Simulation summary

Compound	Space group	Method	Result	measured
Cs2ZnSnSe4	I-42m	DFT-r2SCAN	density 4.86 g/cc; cohesive energy of the solid 3.03 eV/atom	-
NdB₂N₂Br₃	Pma2, orthorhombic	r2SCAN+rVV10	density 4.34 g/cc; energy relative to competing phases 41 meV/atom	-
IrPS	Pmn2₁, orthorhombic	DFT-r2SCAN	density 9.04 g/cc; energy relative to competing phases 46 meV/atom; cohesive energy of the solid 5.32 eV/atom	IrPS (pyrite type): density = 9.4 g/cm³ (298 K, X-ray density)
lanthanum diselenide (LaSe₂)	P2₁/c, monoclinic	r2SCAN+rVV10	density 6.33 g/cc; energy relative to competing phases -11 meV/atom; cohesive energy of the solid 5.25 eV/atom	-
CaMg₂Au	Pnma, orthorhombic	DFT-r2SCAN	density 5.02 g/cc; energy relative to competing phases 5 meV/atom; cohesive energy of the solid 2.75 eV/atom; total DOS at the Fermi energy 0.30 per eV per atom	-
LaAg2AlS4	I-42m	DFT-r2SCAN	density 4.90 g/cc; energy relative to competing phases 62 meV/atom; cohesive energy of the solid 4.35 eV/atom	-
simmonsite (Na₂LiAlF₆)	-	DFT-r2SCAN	density 3.12 g/cc; energy relative to competing phases 0 meV/atom; cohesive energy of the solid 4.70 eV/atom	-
RePS	P2₁/c, monoclinic	DFT-r2SCAN	density 9.04 g/cc; cohesive energy of the solid 5.08 eV/atom; total DOS at the Fermi energy 0.091 per eV per atom	-
pyrophanite (manganese titanate)	R3̄, rhombohedral	r2SCAN+U	density 4.59 g/cc	density = 4.54 g/cm³ (298 K)
CsCo₂NbS₆	C2, monoclinic	DFT-r2SCAN	density 3.67 g/cc; energy relative to competing phases 33 meV/atom; cohesive energy of the solid 4.32 eV/atom	-
LiTi2Ga	Fm-3m	DFT-r2SCAN	density 4.55 g/cc; energy relative to competing phases 161 meV/atom; cohesive energy of the solid 3.63 eV/atom; total DOS at the Fermi energy 0.38 per eV per atom	-
LiCa₂ScO₄	I4/mmm, tetragonal	DFT-r2SCAN	density 3.33 g/cc; cohesive energy of the solid 5.80 eV/atom	-
NaBi(IO₃)₄	P2₁2₁2, orthorhombic	r2SCAN+rVV10	density 5.90 g/cc; cohesive energy of the solid 3.14 eV/atom	-
NbNiIn	F4̄3m, cubic	r2SCAN+rVV10	density 8.45 g/cc; energy relative to competing phases 65 meV/atom; cohesive energy of the solid 4.95 eV/atom	-
KMg(SO₄)F	P6₃, hexagonal	DFT-r2SCAN	density 2.94 g/cc; cohesive energy of the solid 4.51 eV/atom	-
LiSnN	P6₃mc, hexagonal	DFT-r2SCAN	density 4.97 g/cc; energy relative to competing phases 74 meV/atom; cohesive energy of the solid 3.45 eV/atom	-
Bi3GaSe6	C2	r2SCAN+rVV10	density 6.79 g/cc; cohesive energy of the solid 3.14 eV/atom	-
M'-lutetium tantalate	-	DFT-r2SCAN	density 9.77 g/cc; energy relative to competing phases -64 meV/atom; cohesive energy of the solid 7.47 eV/atom	LuTaO4 (phase not stated): density = 9.75 g/cm³
PbLaO2Cl	Cmcm	DFT-r2SCAN	density 6.80 g/cc; energy relative to competing phases 43 meV/atom; cohesive energy of the solid 5.31 eV/atom	-
Rb2Tl2GeO4	P21/c	r2SCAN+rVV10	density 5.81 g/cc; energy relative to competing phases 43 meV/atom; cohesive energy of the solid 3.91 eV/atom	-
MgCuSn	F-43m	DFT-r2SCAN	density 5.33 g/cc; cohesive energy of the solid 2.86 eV/atom; total DOS at the Fermi energy 0.388 per eV per atom	-
NiAs-type FeN	P63/mmc	DFT-r2SCAN	density 6.69 g/cc; energy relative to competing phases 161 meV/atom; cohesive energy of the solid 4.70 eV/atom; total DOS at the Fermi energy 0.26 per eV per atom	-
Ba₂CdTe₃	Pnma, orthorhombic	r2SCAN+rVV10	density 5.70 g/cc; energy relative to competing phases -7 meV/atom; cohesive energy of the solid 3.80 eV/atom	-
Ta₂BSe₂	P3̄m1, trigonal	DFT-PBE	density 8.91 g/cc; energy relative to competing phases 5 meV/atom; cohesive energy of the solid 6.37 eV/atom; total DOS at the Fermi energy 0.37 per eV per atom	-
lithium thioantimonate (Li₃SbS₄)	Pmn2₁, orthorhombic	DFT-r2SCAN	density 2.56 g/cc; energy relative to competing phases -30 meV/atom; cohesive energy of the solid 3.38 eV/atom	-
NaBaRhH6	F-43m	DFT-r2SCAN	density 3.80 g/cc; energy relative to competing phases -25 meV/atom; cohesive energy of the solid 3.07 eV/atom	-
CsCrSbO6	Pmma	DFT-r2SCAN	density 4.07 g/cc; cohesive energy of the solid 4.44 eV/atom	-
Tb₃Mg₅Ni₄H₁₆	R3, rhombohedral	DFT-r2SCAN	density 4.90 g/cc; energy relative to competing phases 91 meV/atom; total DOS at the Fermi energy 0.24 per eV per atom	-
CaSnP₂	I4̄2d, tetragonal	DFT-r2SCAN	density 3.40 g/cc; energy relative to competing phases 124 meV/atom; cohesive energy of the solid 3.63 eV/atom	-
CaMgIn	Pnma	DFT-r2SCAN	density 3.61 g/cc; energy relative to competing phases 6 meV/atom; cohesive energy of the solid 2.48 eV/atom; total DOS at the Fermi energy 0.57 per eV per atom	-
CuScSeS	P3m1, trigonal	DFT-r2SCAN	density 4.74 g/cc; energy relative to competing phases 9 meV/atom; cohesive energy of the solid 4.74 eV/atom	-
BaNi₂P₂	I4/mmm, tetragonal	DFT-r2SCAN	density 5.72 g/cc; energy relative to competing phases -6 meV/atom; cohesive energy of the solid 4.51 eV/atom; total DOS at the Fermi energy 0.66 per eV per atom	-